First-principles data

1. Ga6Cr2Ti3 in #59: r²SCAN nearest-neighbour bond length d(Cr–Ga) 2.54 Å, d_NN(Ga–Ga) 2.54 Å, nearest-neighbour bond length d(Ti–Ga) 2.60 Å
2. Tl2SeS2 in #36: r2SCAN+rVV10 nearest-neighbour bond length d(Se–S) 2.24 Å, nearest-neighbour bond length d(Tl–S) 3.10 Å
3. RhY6Sb2 in #189: r2SCAN+rVV10 nearest-neighbour bond length d(Y–Rh) 2.87 Å, nearest-neighbour bond length d(Y–Sb) 3.20 Å
4. Fe4Ta in #87: r²SCAN d_NN(Fe–Fe) 2.49 Å, nearest-neighbour bond length d(Ta–Fe) 2.61 Å
5. VLaRbS4 in #2: r2SCAN+rVV10 nearest-neighbour bond length d(V–S) 2.17 Å, nearest-neighbour bond length d(La–S) 2.93 Å, nearest-neighbour bond length d(Rb–S) 3.34 Å
6. Rb4OsO4 in C2/m: r²SCAN nearest-neighbour bond length d(Os–O) 1.90 Å, nearest-neighbour bond length d(Rb–O) 2.77 Å
7. CrMoNb2 in #74: r²SCAN nearest-neighbour bond length d(Nb–Cr) 2.64 Å, d_NN(Mo–Mo) 2.72 Å
8. Cu3PtO6 in R3: r²SCAN nearest-neighbour bond length d(Cu–O) 1.96 Å, nearest-neighbour bond length d(Pt–O) 2.00 Å
9. Y2Al2Sn in Cmmm: r²SCAN d_NN(Al–Al) 2.62 Å, nearest-neighbour bond length d(Al–Sn) 2.97 Å, nearest-neighbour bond length d(Y–Al) 3.09 Å
10. Sn2MnO2Br2 in #12: r2SCAN+U+rVV10 nearest-neighbour bond length d(Mn–O) 2.11 Å, nearest-neighbour bond length d(Sn–O) 2.18 Å, nearest-neighbour bond length d(Mn–Br) 2.70 Å
11. Ag2YSr in #123: r²SCAN nearest-neighbour bond length d(Y–Ag) 3.08 Å, nearest-neighbour bond length d(Sr–Ag) 3.45 Å
12. Al2VTi3 in #65: r²SCAN nearest-neighbour bond length d(Ti–V) 2.68 Å, nearest-neighbour bond length d(Ti–Al) 2.72 Å